Simulation summary

Formula & Space group & measured & Method & Result \\
\hline
Ba$_3$Fe(BO$_3$)$_3$ & R-3 & - & r2SCAN+U & volume 13.3 Å³ per atom \\
CaCuO$_2$ & Cmcm & CaCuO2 (P4/mmm): ordered moment = 0.51 μB (for Cu) & r2SCAN+U & maximum integrated spin magnetization within an atomic sphere 0.59 Bohr magnetons \\